Computed values

According to r2SCAN+rVV10, UOBr<sub>2</sub> (Cm) has a layer thickness d (between outermost atomic centres) of 4.16 Å and a strain ε of the layer when freed from the bulk of 0.0 %.